[HISS] CuMnBiSe3 (P21/m), (010) surface, 3.9 Å film (remark: not the ground state): ionization energy = 5.98 eV
[HSE06 hybrid DFT] monoclinic Sn3Pt7 (C2/m, monoclinic), (100) surface plane, 22.8 Å thick layer: calculated band gap = 0.00 eV